DFT results

Within HSE06 on r²SCAN geometries, an O atom (neighbours Ga at 1.89 Å (which has 5 O), In at 2.13 Å (5 O), In at 2.21 Å (6 O); 2.94 Å from the defect) at an O vacancy (charge +1; the missing O was bonded to 3 In and 1 Ga; nearest metals Ga at 1.8 Å, In at 2.3 Å, In at 2.6 Å, In at 2.7 Å and Ga at 3.6 Å) in In-Ga-O in the amorphous phase (In:Ga at. ratio 1:1) (remark: not checked against measurements; a learned potential made the glass; this form is never the stable one in HSE06) is found to have a ¹⁷O a_iso of -53.8 MHz, an oxygen-17 principal hyperfine parameter A of smallest magnitude of -43.6 MHz, an intermediate-magnitude principal value of the ¹⁷O hyperfine tensor of -44.6 MHz and a largest-magnitude ¹⁷O A-tensor principal component of -73.3 MHz.

Within r2SCAN, an O atom (neighbours Zn at 2.03 Å (which has 4 O), Zn at 2.06 Å (4 O), In at 2.24 Å (5 O), In at 2.26 Å (5 O); 2.94 Å from the defect) at an O vacancy (charge +1; the missing O was bonded to 4 In; nearest metals In at 2.0 Å, In at 2.0 Å, In at 2.3 Å, In at 3.6 Å and In at 3.7 Å) in a-InGaZnO (In:Ga:Zn = 5:1:3) (remark: not checked against measurements; a learned potential made the glass; it may ionize in a larger cell; this form is never the stable one in HSE06) is found to have a ¹⁷O a_iso of -32.9 MHz, an oxygen-17 principal hyperfine parameter A of smallest magnitude of -26.1 MHz, an intermediate-magnitude principal value of the ¹⁷O hyperfine tensor of -26.2 MHz and a largest-magnitude ¹⁷O A-tensor principal component of -46.3 MHz.